Simulation summary

## FeBiSbTe4 (R3m)
optB88-vdW results
density of states within about 0.2 eV of the Fermi level: 0.685 states/eV per atom
spin polarisation near the Fermi level: -70.02 %
largest spin moment on one atom: 3.232 μB

## CoNiSi4 (Pmmn), (100) surface, t_film = 3.8 Å
DFT-PBEsol results
density of states within about 0.2 eV of the Fermi level: 0.437 states/eV per atom

## ordered W0.5Mo0.5 (Cmmm), (010) surface, t_film = 11.2 Å
PW91 results
remark: doubtful
density of states within about 0.2 eV of the Fermi level: 0.758 states/eV per atom

## FeNiB2 (Pmn21)
DFT-r2SCAN results
volume: 7.7 Å³ per atom